Calculated properties

* Li3SmDy2Se6 [C2/m]: r2SCAN shifted to the HSE06 gap refractive index at 589 nm (perpendicular to the ab plane) 2.55, refractive index at 589 nm (along a) 2.70, refractive index at 589 nm (along b) 2.70
* scheelite-type rubidium pertechnetate [I4_1/a, No. 88]: r2SCAN hole mass (in the ab plane) 9.0 m_e, hole mass (along c) 16 m_e
* BiFeO3 (bismuth ferrite) [P4mm, No. 99]: r2SCAN+U mean Bader charge (Bi) 1.95 e, mean Bader charge (Fe) 1.85 e, mean Bader charge (O) -1.27 e
* ScCu3Se3 [R-3, No. 148]: r2SCAN volume 18 Å³/atom